Simulation summary

| compound | symmetry | method | computed bandgap energy [eV] |
|---|---|---|---|
| Cd5 Hg1 S3 Se3 | Pm | HSE06 | 1.32 |